aqueous [La(C$_{6}$H$_{5}$O$_{7}$)(H$_{2}$O)$_{6}$] complex, tricapped trigonal prismatic, singlet, ligand bound by 3 carboxyl O, protonated at alcohol O; ligand, in any protonation state: citrate
functional: B3LYP-D4/C-PCM with 12 explicit outer waters
average La–O(carboxyl) bond length: 2.595 Å
d$_{avg}$(La–OH₂): 2.693 Å
hydrogen-bond number N$_{HB}$ (donor: solute, acceptor: outer waters): 9
H-bond count with outer waters (solute as acceptor): 11